DFT results

W2Ga [I4/mcm]; HSE12s; density of states within about 0.2 eV of the Fermi level: 0.453 states/eV per atom